Simulation summary

PBE gives MgZn2Se3 [P3m1] a V/N of 24.7 Å³ per atom. r2SCAN predicts that ordered W0.5Mo0.5O3 [P4/mmm] (pressurized to 5 GPa) has a theoretical VBM–CBM gap of 0.20 eV.